Calculated properties

crystal, theory, remark, refractive index at 633 nm
amorphous Sn74Zn17Ge9 oxide, r²SCAN with HSE06's shift, a learned potential made the glass, 2.050
Si₇₁H₂₀O₉ glass (density 2.176 g/cm³), r²SCAN with HSE06's shift, a learned potential made the glass; this method failed a lab check: refractive index, 3.601
33.3In₂O₃-66.7ZnO glass (mol%), r²SCAN with HSE06's shift, a learned potential made the glass, 2.156
B₄₇N₃₀H₂₃ glass (density 2.021 g/cm³), r²SCAN with HSE06's shift, a learned potential made the glass; this method failed a lab check: refractive index, 2.094
amorphous Sn70Mg30 oxide, r²SCAN with HSE06's shift, a learned potential made the glass, 1.989
amorphous Si62C38 at 2.280 g/cm³, r²SCAN with HSE06's shift, a learned potential made the glass; this method failed a lab check: refractive index, 3.152
74In₂O₃-26Ga₂O₃ glass (mol%), r²SCAN with HSE06's shift, a learned potential made the glass, 2.075
35.1In₂O₃-64.9ZnO glass (mol%), r²SCAN with HSE06's shift, a learned potential made the glass, 2.170
amorphous Ga46Zn32Mg22 oxide, r²SCAN with HSE06's shift, a learned potential made the glass, 1.873
31.1In₂O₃-51.9ZnO-17Ga₂O₃ glass (mol%), r²SCAN with HSE06's shift, a learned potential made the glass, 2.090
amorphous In58Sn42 oxide, r²SCAN with HSE06's shift, a learned potential made the glass, 2.119
amorphous Zn31Sn28In24Si17 oxide, r²SCAN with HSE06's shift, a learned potential made the glass, 1.958